Relaxed structures from a DFT study of the reaction F* + SiMe3* → SiMe3F (ligand's removal by a reducing agent's fragment; following SiMe3F → SiMe3* + F*; the grafted Si is bonded to three Ru of the surface) on bare Ru(0001)

They can include metastable forms and reference structures, such as a clean host or a free molecule. Learned potentials proposed many of the starting structures, and made any amorphous part.

A slab (C3FH9Ru64Si), relaxed in r2SCAN+rVV10 with the first 32 atoms held:
78
Lattice="10.788 0 0 -5.394 9.3427 0 0 0 22.5" pbc="T T F"
Ru 0 1.557 6
Ru 2.697 1.557 6
Ru 5.394 1.557 6
Ru 8.091 1.557 6
Ru -1.348 3.893 6
Ru 1.349 3.893 6
Ru 4.046 3.893 6
Ru 6.743 3.893 6
Ru -2.697 6.229 6
Ru 0 6.229 6
Ru 2.697 6.229 6
Ru 5.394 6.229 6
Ru -4.045 8.564 6
Ru -1.348 8.564 6
Ru 1.349 8.564 6
Ru 4.046 8.564 6
Ru 1.349 0.779 8.126
Ru 4.045 0.779 8.126
Ru 6.743 0.779 8.126
Ru 9.44 0.779 8.126
Ru 0 3.114 8.126
Ru 2.697 3.114 8.126
Ru 5.394 3.114 8.126
Ru 8.091 3.114 8.126
Ru -1.348 5.45 8.126
Ru 1.349 5.45 8.126
Ru 4.046 5.45 8.126
Ru 6.743 5.45 8.126
Ru -2.697 7.786 8.126
Ru 0 7.786 8.126
Ru 2.697 7.786 8.126
Ru 5.394 7.786 8.126
Ru 0.003 1.557 10.23
Ru 5.392 1.561 10.241
Ru 8.087 1.561 10.249
Ru -2.706 6.231 10.241
Ru 0.001 6.224 10.244
Ru -1.35 8.576 10.25
Ru 2.69 1.559 10.256
Ru -1.353 3.897 10.251
Ru 1.341 3.892 10.28
Ru 4.039 3.897 10.255
Ru 6.737 3.894 10.255
Ru 2.696 6.229 10.254
Ru 5.39 6.23 10.259
Ru -4.048 8.565 10.271
Ru 1.349 8.566 10.262
Ru 4.039 8.562 10.257
Ru 1.328 0.766 12.296
Ru 4.06 0.789 12.281
Ru 6.742 0.794 12.301
Ru 9.444 0.79 12.296
Ru -0.03 3.09 12.327
Ru 5.421 3.123 12.293
Ru 8.085 3.103 12.297
Ru 6.707 5.431 12.296
Ru -1.377 5.473 12.296
Ru 4.082 5.474 12.297
Ru -2.687 7.787 12.303
Ru -0.034 7.803 12.288
Ru 2.729 7.815 12.294
Ru 5.372 7.792 12.301
Ru 2.708 3.1 12.382
Ru 1.361 5.467 12.376
F -1.356 6.985 13.956
H 1.475 6.479 14.125
H 3.58 2.715 14.209
Si 1.057 3.765 14.399
C 1.263 5.628 14.838
C 2.721 2.939 14.899
H 0.339 5.947 15.321
H 2.485 1.975 15.352
H 2.112 5.695 15.522
H -1.097 3.642 15.642
H 3.185 3.602 15.635
H -0.26 2.084 15.684
C -0.121 3.164 15.747
H 0.291 3.415 16.73

A slab (C3FH9Ru64Si), relaxed in r2SCAN+rVV10 with the first 32 atoms held:
78
Lattice="10.788 0 0 -5.394 9.3427 0 0 0 22.5" pbc="T T F"
Ru 0 1.557 6
Ru 2.697 1.557 6
Ru 5.394 1.557 6
Ru 8.091 1.557 6
Ru -1.348 3.893 6
Ru 1.349 3.893 6
Ru 4.046 3.893 6
Ru 6.743 3.893 6
Ru -2.697 6.229 6
Ru 0 6.229 6
Ru 2.697 6.229 6
Ru 5.394 6.229 6
Ru -4.045 8.564 6
Ru -1.348 8.564 6
Ru 1.349 8.564 6
Ru 4.046 8.564 6
Ru 1.349 0.779 8.126
Ru 4.045 0.779 8.126
Ru 6.743 0.779 8.126
Ru 9.44 0.779 8.126
Ru 0 3.114 8.126
Ru 2.697 3.114 8.126
Ru 5.394 3.114 8.126
Ru 8.091 3.114 8.126
Ru -1.348 5.45 8.126
Ru 1.349 5.45 8.126
Ru 4.046 5.45 8.126
Ru 6.743 5.45 8.126
Ru -2.697 7.786 8.126
Ru 0 7.786 8.126
Ru 2.697 7.786 8.126
Ru 5.394 7.786 8.126
Ru 8.087 1.557 10.241
Ru 1.353 3.894 10.244
Ru -0.006 6.235 10.241
Ru 2.692 6.23 10.25
Ru 5.395 6.226 10.231
Ru 4.04 8.566 10.249
Ru -0.001 1.555 10.262
Ru 2.696 1.558 10.255
Ru 5.388 1.56 10.255
Ru -1.359 3.889 10.25
Ru 4.043 3.9 10.28
Ru 6.738 3.898 10.257
Ru -2.699 6.23 10.271
Ru -4.047 8.57 10.257
Ru -1.352 8.566 10.259
Ru 1.345 8.569 10.255
Ru 1.339 0.735 12.294
Ru 4.044 0.735 12.296
Ru 6.749 0.75 12.293
Ru 9.426 0.771 12.301
Ru -0.031 3.135 12.288
Ru 8.091 3.096 12.281
Ru -1.345 5.441 12.303
Ru 1.314 5.463 12.296
Ru 4.052 5.487 12.327
Ru 6.743 5.474 12.297
Ru -2.713 7.801 12.301
Ru -0.001 7.825 12.296
Ru 2.704 7.796 12.296
Ru 5.386 7.777 12.296
Ru 2.69 3.095 12.376
Ru 5.413 3.111 12.381
F 0.02 4.69 13.956
H 1.864 2.49 14.123
H 6.168 2.546 14.208
Si 4.009 4.212 14.402
C 2.499 3.096 14.835
C 5.555 3.185 14.901
H 1.762 3.737 15.32
H 6.28 3.87 15.345
H 2.867 2.326 15.517
H 5.216 2.456 15.642
H 3.017 6.118 15.659
H 4.783 6.204 15.688
C 3.93 5.527 15.754
H 3.936 5.042 16.736

A slab (C3FH9Ru64Si), relaxed in r2SCAN+rVV10 with the first 32 atoms held:
78
Lattice="10.788 0 0 -5.394 9.3427 0 0 0 22.5" pbc="T T F"
Ru 0 1.557 6
Ru 2.697 1.557 6
Ru 5.394 1.557 6
Ru 8.091 1.557 6
Ru -1.348 3.893 6
Ru 1.348 3.893 6
Ru 4.045 3.893 6
Ru 6.743 3.893 6
Ru -2.697 6.228 6
Ru 0 6.228 6
Ru 2.697 6.228 6
Ru 5.394 6.228 6
Ru -4.045 8.564 6
Ru -1.348 8.564 6
Ru 1.348 8.564 6
Ru 4.045 8.564 6
Ru 1.348 0.779 8.126
Ru 4.045 0.779 8.126
Ru 6.743 0.779 8.126
Ru 9.44 0.779 8.126
Ru 0 3.114 8.126
Ru 2.697 3.114 8.126
Ru 5.394 3.114 8.126
Ru 8.091 3.114 8.126
Ru -1.348 5.45 8.126
Ru 1.348 5.45 8.126
Ru 4.045 5.45 8.126
Ru 6.743 5.45 8.126
Ru -2.697 7.786 8.126
Ru 0 7.786 8.126
Ru 2.697 7.786 8.126
Ru 5.394 7.786 8.126
Ru -0.008 1.558 10.247
Ru -1.35 3.896 10.244
Ru 6.735 3.892 10.229
Ru -2.698 6.235 10.23
Ru -0.005 6.225 10.244
Ru 2.7 6.228 10.243
Ru 1.348 8.571 10.246
Ru 2.692 1.561 10.263
Ru 5.39 1.555 10.254
Ru 8.093 1.554 10.254
Ru 1.345 3.896 10.261
Ru 4.047 3.893 10.254
Ru 5.398 6.227 10.28
Ru -4.045 8.56 10.258
Ru -1.351 8.567 10.274
Ru 4.044 8.565 10.276
Ru 1.365 0.807 12.29
Ru 4.027 0.795 12.302
Ru 6.745 0.817 12.296
Ru 9.413 0.821 12.293
Ru -0.011 3.106 12.301
Ru 2.686 3.078 12.29
Ru 5.403 3.084 12.294
Ru 8.083 3.124 12.295
Ru -1.391 5.436 12.289
Ru 6.774 5.434 12.333
Ru 1.314 5.474 12.29
Ru -2.685 7.79 12.297
Ru 0.003 7.777 12.302
Ru 2.644 7.795 12.298
Ru 4.039 5.424 12.373
Ru 5.404 7.812 12.378
F 1.393 7.016 13.963
H 3.094 5.029 14.122
H 5.253 8.788 14.166
Si 5.632 6.075 14.39
C 3.926 5.299 14.835
C 5.474 7.934 14.867
H 4.13 4.356 15.344
H -4.38 8.229 15.349
H 3.418 6.002 15.5
H 4.64 7.998 15.571
H 6.856 4.318 15.664
C 6.757 5.401 15.748
H -3.034 5.84 15.679
H 6.33 5.644 16.727

A slab (C3FH9Ru64Si), relaxed in r2SCAN+rVV10 with the first 32 atoms held:
78
Lattice="10.788 0 0 -5.394 9.3427 0 0 0 22.5" pbc="T T F"
Ru 0 1.557 6
Ru 2.697 1.557 6
Ru 5.394 1.557 6
Ru 8.091 1.557 6
Ru -1.348 3.893 6
Ru 1.349 3.893 6
Ru 4.046 3.893 6
Ru 6.743 3.893 6
Ru -2.697 6.229 6
Ru 0 6.229 6
Ru 2.697 6.229 6
Ru 5.394 6.229 6
Ru -4.045 8.564 6
Ru -1.348 8.564 6
Ru 1.349 8.564 6
Ru 4.046 8.564 6
Ru 1.349 0.779 8.126
Ru 4.045 0.779 8.126
Ru 6.743 0.779 8.126
Ru 9.44 0.779 8.126
Ru 0 3.114 8.126
Ru 2.697 3.114 8.126
Ru 5.394 3.114 8.126
Ru 8.091 3.114 8.126
Ru -1.348 5.45 8.126
Ru 1.349 5.45 8.126
Ru 4.046 5.45 8.126
Ru 6.743 5.45 8.126
Ru -2.697 7.786 8.126
Ru 0 7.786 8.126
Ru 2.697 7.786 8.126
Ru 5.394 7.786 8.126
Ru 2.691 1.555 10.231
Ru 5.39 1.557 10.244
Ru 8.086 1.564 10.246
Ru 4.042 3.899 10.229
Ru -2.704 6.226 10.246
Ru 0.002 6.226 10.243
Ru -1.348 8.571 10.243
Ru 0.004 1.559 10.258
Ru -1.35 3.894 10.276
Ru 1.352 3.89 10.281
Ru 6.746 3.893 10.254
Ru 2.698 6.227 10.254
Ru 5.394 6.233 10.254
Ru -4.05 8.565 10.274
Ru 1.344 8.565 10.261
Ru 4.04 8.566 10.262
Ru 1.351 0.767 12.297
Ru 4.036 0.822 12.289
Ru 6.745 0.793 12.3
Ru 9.423 0.751 12.29
Ru 2.726 3.093 12.334
Ru 5.382 3.116 12.295
Ru 8.041 3.115 12.293
Ru 6.71 5.429 12.295
Ru -1.383 5.491 12.296
Ru 4.076 5.458 12.294
Ru -2.688 7.787 12.301
Ru -0.037 7.804 12.289
Ru 2.723 7.814 12.29
Ru 5.371 7.792 12.302
Ru -0.018 3.092 12.379
Ru 1.368 5.469 12.373
F -1.334 6.963 13.962
H 1.241 6.493 14.118
H -0.938 2.722 14.16
Si 1.592 3.77 14.387
C 1.415 5.636 14.832
C -0.097 2.98 14.866
H 2.334 5.927 15.344
H 0.116 2.032 15.364
H 0.551 5.728 15.493
H -0.582 3.678 15.553
H 2.857 2.05 15.675
C 2.741 3.132 15.743
H 3.73 3.586 15.654
H 2.321 3.384 16.723
